| Formula | Space group | Case | Method | Remark | Result |
|---|---|---|---|---|---|
| one Mo atom on free-standing monolayer 1H-MoS2 with one S vacancy in the upper face, at 6% biaxial tension | - | - | RPBE on r²SCAN+rVV10 geometries | the same calculation in r2SCAN+rVV10 missed its lab check | E_sheet + E_free atom − E_sheet+atom at the most stable site 4.52 eV; energy of the transition state for crossing the sheet, with the free atom as zero -3.29 eV; energy at the most stable site relative to an adatom on the pristine sheet -3.15 eV; energy relative to an adatom on the pristine sheet at the transition state for passing through -1.92 eV |
| single Ca atom on free-standing graphene with a six-atom hole (one ring) | - | - | rev-vdW-DF2 on r²SCAN+rVV10 geometries | the same calculation in r2SCAN+rVV10 missed its lab check | E_sheet + E_free atom − E_sheet+atom at the most stable site 7.08 eV; energy at the most stable site relative to an adatom on the pristine sheet -6.17 eV |
| one Ru atom on free-standing pristine monolayer h-BN, at 2% biaxial tension | - | - | RPBE on r²SCAN+rVV10 geometries | the same calculation in r2SCAN+rVV10 missed its lab check | E_sheet + E_free atom − E_sheet+atom at the most stable site 0.53 eV; energy of the transition state for crossing the sheet, with the free atom as zero 4.56 eV |
| Al | Fm-3m | W-N pair (W on Al's site and interstitial N), 108-site supercell, 2.08 Å apart, sharing no host neighbours, N beside 3 Al | RPBE on rescaled r²SCAN geometries | not checked against measurements; takes r2SCAN's k-mesh correction, which is too large for this functional; the interaction reaches far, so further shells and periodic images may matter | E_b (positive if bound) -0.650 eV |
| isolated Co adatom on free-standing graphene containing a Stone-Wales defect | - | - | rev-vdW-DF2 on r²SCAN+rVV10 geometries | the same calculation in r2SCAN+rVV10 missed its lab check | E_sheet + E_free atom − E_sheet+atom at the most stable site 1.71 eV; energy of the transition state for crossing the sheet, with the free atom as zero 0.72 eV; energy at the most stable site relative to an adatom on the pristine sheet -0.93 eV; energy relative to an adatom on the pristine sheet at the transition state for passing through 1.50 eV |
| free-standing defect-free h-BN monolayer with one Co adatom, at 4% biaxial tensile strain | - | - | rev-vdW-DF2 on r²SCAN+rVV10 geometries | the same calculation in r2SCAN+rVV10 missed its lab check | E_sheet + E_free atom − E_sheet+atom at the most stable site 0.71 eV; energy of the transition state for crossing the sheet, with the free atom as zero 2.68 eV |
| one Rh atom on free-standing single-layer 1H-MoS2 with 2 S vacancies at nearest separation across the two faces, at +6% (tensile) biaxial strain | - | - | rev-vdW-DF2 on r²SCAN+rVV10 geometries | the same calculation in r2SCAN+rVV10 missed its lab check | E_sheet + E_free atom − E_sheet+atom at the most stable site 6.46 eV; energy of the transition state for crossing the sheet, with the free atom as zero -6.16 eV; energy at the most stable site relative to an adatom on the pristine sheet -2.72 eV; energy relative to an adatom on the pristine sheet at the transition state for passing through -2.41 eV |
| one Y atom on a perfect, vacancy-free 1T-HfSe2 ML sheet (freestanding) | - | - | RPBE on r²SCAN+rVV10 geometries | the same calculation in r2SCAN+rVV10 missed its lab check; may not be converged | E_sheet + E_free atom − E_sheet+atom at the most stable site 3.74 eV; energy of the transition state for crossing the sheet, with the free atom as zero -1.30 eV |
| single-atom Y on a suspended graphene sheet with a 4O-substituted divacancy rim | - | - | r²SCAN+rVV10 | this method missed its lab check | E_sheet + E_free atom − E_sheet+atom at the most stable site 4.96 eV; energy of the transition state for crossing the sheet, with the free atom as zero -3.21 eV; E_f at the lowest-energy site (μ_Y = bulk Y) -0.63 eV; transition-state energy of through-layer migration, bulk yttrium as reference 1.13 eV; energy at the most stable site relative to an adatom on the pristine sheet -3.21 eV; energy relative to an adatom on the pristine sheet at the transition state for passing through -1.46 eV |
| Cu | Fm-3m, cubic | Al-Ru complex formed by replacing two Cu atoms with one Al and one Ru, supercell with 108 lattice sites | RPBE on rescaled r²SCAN geometries | the same calculation in r2SCAN missed its lab check on indium's pairs in Cu and Ag | binding energy of the lowest-energy configuration found (positive = attractive) 0.291 eV |
| single Pt atom on Se-deficient freestanding monolayer GaSe, one Se atom removed from the top surface | - | - | RPBE on r²SCAN+rVV10 geometries | the same calculation in r2SCAN+rVV10 missed its lab check | E_sheet + E_free atom − E_sheet+atom at the most stable site 6.13 eV |
| single Nb atom on unsupported 1H-phase MoS2 monolayer with a Mo vacancy and three of the S atoms bonded to it also missing, cut from the upper face | - | - | r²SCAN+rVV10 | this method missed its lab check | E_sheet + E_free atom − E_sheet+atom at the most stable site 8.58 eV; energy of the transition state for crossing the sheet, with the free atom as zero -6.81 eV; E_f at the lowest-energy site (μ_Nb = bulk Nb) -1.81 eV; transition-state energy of through-layer migration, bulk niobium as reference -0.05 eV; energy at the most stable site relative to an adatom on the pristine sheet -5.92 eV; energy relative to an adatom on the pristine sheet at the transition state for passing through -4.16 eV |
| Co adatom on a free-standing 1H-MoSe2 monolayer containing a single top-layer Se vacancy | - | - | r²SCAN+rVV10 | this method missed its lab check | E_sheet + E_free atom − E_sheet+atom at the most stable site 3.86 eV; energy of the transition state for crossing the sheet, with the free atom as zero -1.32 eV; E_f at the lowest-energy site (μ_Co = bulk Co) 1.03 eV; transition-state energy of through-layer migration, bulk cobalt as reference 3.57 eV; energy at the most stable site relative to an adatom on the pristine sheet -1.86 eV; energy relative to an adatom on the pristine sheet at the transition state for passing through 0.68 eV |
| Rh adatom on a free-standing 1H-MoSe2 monolayer containing a single top-layer Se vacancy | - | - | r²SCAN+rVV10 | this method missed its lab check | E_sheet + E_free atom − E_sheet+atom at the most stable site 4.82 eV; energy of the transition state for crossing the sheet, with the free atom as zero -1.53 eV; E_f at the lowest-energy site (μ_Rh = bulk Rh) 0.96 eV; transition-state energy of through-layer migration, bulk rhodium as reference 4.26 eV; energy at the most stable site relative to an adatom on the pristine sheet -2.13 eV; energy relative to an adatom on the pristine sheet at the transition state for passing through 1.17 eV |
| Y single atom on defective free-standing 1H-WS2 monolayer with one missing W atom | - | - | rev-vdW-DF2 on r²SCAN+rVV10 geometries | the same calculation in r2SCAN+rVV10 missed its lab check | E_sheet + E_free atom − E_sheet+atom at the most stable site 9.87 eV; energy of the transition state for crossing the sheet, with the free atom as zero -6.28 eV; energy at the most stable site relative to an adatom on the pristine sheet -7.94 eV; energy relative to an adatom on the pristine sheet at the transition state for passing through -4.35 eV |
| one lithium atom on an unsupported, defect-free monolayer of 1H-MoTe2 | - | - | HSE06+rVV10 on r²SCAN+rVV10 geometries | the same calculation in r2SCAN+rVV10 missed its lab check | E_sheet + E_free atom − E_sheet+atom at the most stable site 1.60 eV; energy of the transition state for crossing the sheet, with the free atom as zero -0.26 eV |
| one nickel atom on an unsupported, defect-free monolayer of 1H-TaS2 | - | - | rev-vdW-DF2 | the same calculation in r2SCAN+rVV10 missed its lab check | E_sheet + E_free atom − E_sheet+atom at the most stable site 4.31 eV; energy of the transition state for crossing the sheet, with the free atom as zero -1.65 eV; E_f at the lowest-energy site (μ_Ni = bulk Ni) 0.57 eV; transition-state energy of through-layer migration, bulk nickel as reference 3.23 eV |
| one Al atom on a substrate-free 1T-HfSe2 single layer with an isolated Se vacancy in the upper atomic plane of Se | - | - | r²SCAN+rVV10 | this method missed its lab check | E_sheet + E_free atom − E_sheet+atom at the most stable site 2.63 eV; energy of the transition state for crossing the sheet, with the free atom as zero -1.03 eV; E_f at the lowest-energy site (μ_Al = bulk Al) 1.10 eV; transition-state energy of through-layer migration, bulk aluminum as reference 2.70 eV; energy at the most stable site relative to an adatom on the pristine sheet -0.37 eV; energy relative to an adatom on the pristine sheet at the transition state for passing through 1.24 eV |
| single Ni atom on suspended graphene with one C vacancy and N substituted at all 3 rim sites | - | - | RPBE on r²SCAN+rVV10 geometries | the same calculation in r2SCAN+rVV10 missed its lab check | E_sheet + E_free atom − E_sheet+atom at the most stable site 3.69 eV; energy of the transition state for crossing the sheet, with the free atom as zero -2.50 eV; energy at the most stable site relative to an adatom on the pristine sheet -2.93 eV; energy relative to an adatom on the pristine sheet at the transition state for passing through -1.74 eV |
| one Al atom on free-standing pristine graphene, at 4% biaxial tension | - | - | rev-vdW-DF2 on r²SCAN+rVV10 geometries | the same calculation in r2SCAN+rVV10 missed its lab check | E_sheet + E_free atom − E_sheet+atom at the most stable site 1.45 eV; energy of the transition state for crossing the sheet, with the free atom as zero 6.02 eV |
| Ir | Fm-3m, cubic | substitutional-interstitial Al-H pair (Al on the Ir site), cell with 108 lattice sites, defect–defect distance 3.31 Å, 3 bridging host atoms, H 6-fold coordinated to Ir | PBEsol on rescaled r²SCAN geometries | not checked against measurements | E_b (positive if bound) 0.061 eV |
| one Pt atom on free-standing monolayer 1H-MoSe2 with O in place of one Se of the upper face | - | - | r²SCAN+rVV10 | this method missed its lab check | E_sheet + E_free atom − E_sheet+atom at the most stable site 3.00 eV; energy of the transition state for crossing the sheet, with the free atom as zero -0.73 eV; E_f at the lowest-energy site (μ_Pt = bulk Pt) 3.11 eV; transition-state energy of through-layer migration, bulk platinum as reference 5.38 eV; energy at the most stable site relative to an adatom on the pristine sheet -0.02 eV; energy relative to an adatom on the pristine sheet at the transition state for passing through 2.25 eV |
| one chromium atom on an unsupported, defect-free monolayer of 1H-MoSe2 | - | - | r²SCAN+rVV10 | this method missed its lab check | E_sheet + E_free atom − E_sheet+atom at the most stable site 1.15 eV; energy of the transition state for crossing the sheet, with the free atom as zero 0.71 eV; E_f at the lowest-energy site (μ_Cr = bulk Cr) 2.59 eV; transition-state energy of through-layer migration, bulk chromium as reference 4.46 eV |
| single Pd atom on S-deficient freestanding monolayer 1T-ZrS2, with a closest pair of S atoms removed from the top and bottom surfaces | - | - | RPBE on r²SCAN+rVV10 geometries | the same calculation in r2SCAN+rVV10 missed its lab check; the empty opening is metastable | E_sheet + E_free atom − E_sheet+atom at the most stable site 3.57 eV; energy of the transition state for crossing the sheet, with the free atom as zero -2.38 eV; energy at the most stable site relative to an adatom on the pristine sheet -0.77 eV; energy relative to an adatom on the pristine sheet at the transition state for passing through 0.42 eV |
| N/h-BN (one atom on a free-standing monolayer with a single B vacancy) | - | - | rev-vdW-DF2 on r²SCAN+rVV10 geometries | barely checked against measurements | E_bind at the global-minimum site (free-atom reference, bound states positive) 8.89 eV; energy relative to ½ N2 (at its deepest site) -3.77 eV; energy relative to an adatom on the pristine sheet (at its deepest site) -8.37 eV |
| lone nickel atom on a free-standing one-layer 1H-MoTe2 membrane with one vacant Te column (two Te atoms missing) | - | - | HSE06+rVV10 on r²SCAN+rVV10 geometries | the same calculation in r2SCAN+rVV10 missed its lab check | E_sheet + E_free atom − E_sheet+atom at the most stable site 3.08 eV; energy of the transition state for crossing the sheet, with the free atom as zero -2.60 eV |
| single-atom Hf on a suspended graphene sheet with a 4N-substituted divacancy rim | - | - | RPBE on r²SCAN+rVV10 geometries | the same calculation in r2SCAN+rVV10 missed its lab check | E_sheet + E_free atom − E_sheet+atom at the most stable site 7.99 eV; energy of the transition state for crossing the sheet, with the free atom as zero -6.56 eV; energy at the most stable site relative to an adatom on the pristine sheet -7.10 eV; energy relative to an adatom on the pristine sheet at the transition state for passing through -5.67 eV |
| Pt adatom on free-standing 1H-MoS2 monolayer with a MoS_6 vacancy, one Mo removed with all six nearest S | - | - | RPBE on r²SCAN+rVV10 geometries | the same calculation in r2SCAN+rVV10 missed its lab check; the empty opening is metastable | E_sheet + E_free atom − E_sheet+atom at the most stable site 7.02 eV; energy at the most stable site relative to an adatom on the pristine sheet -4.88 eV |
| one niobium atom on an unsupported, defect-free monolayer of 1H-MoTe2 | - | - | RPBE on r²SCAN+rVV10 geometries | the same calculation in r2SCAN+rVV10 missed its lab check | E_sheet + E_free atom − E_sheet+atom at the most stable site 4.53 eV |
| one Mo atom on free-standing monolayer 1H-MoTe2 with one Mo vacancy | - | - | HSE06+rVV10 on r²SCAN+rVV10 geometries | the same calculation in r2SCAN+rVV10 missed its lab check | E_sheet + E_free atom − E_sheet+atom at the most stable site 10.08 eV; energy of the transition state for crossing the sheet, with the free atom as zero -3.10 eV; energy at the most stable site relative to an adatom on the pristine sheet -8.91 eV; energy relative to an adatom on the pristine sheet at the transition state for passing through -1.93 eV |
| one tungsten atom on an unsupported, defect-free monolayer of 1H-MoS2 | - | - | r²SCAN+rVV10 | this method missed its lab check; a lower state that displaces an atom of the sheet isn't counted | E_sheet + E_free atom − E_sheet+atom at the most stable site 3.47 eV; E_f at the lowest-energy site (μ_W = bulk W) 4.89 eV |
| Mn adatom on suspended graphene containing a divacancy (DV) | - | - | rev-vdW-DF2 on r²SCAN+rVV10 geometries | the same calculation in r2SCAN+rVV10 missed its lab check | E_sheet + E_free atom − E_sheet+atom at the most stable site 4.89 eV; energy of the transition state for crossing the sheet, with the free atom as zero -4.65 eV; energy at the most stable site relative to an adatom on the pristine sheet -4.69 eV; energy relative to an adatom on the pristine sheet at the transition state for passing through -4.45 eV |